DFT results

LDA run on AgCu6 (space group #139), Li(Ag) center, 1 in 5 finished: D(E) averaged from about 0.4 eV below to about 0.4 eV above EF = 0.275 states/eV per atom